Calculated properties

According to rMGGAC, a neutral N-site vacancy in cubic HNZr in F-43m (48-atom host supercell) has a theoretical maximum gap around the Fermi energy of 0.562 eV and a theoretical HOMO-LUMO energy gap ΔE_HL of 0.000 eV.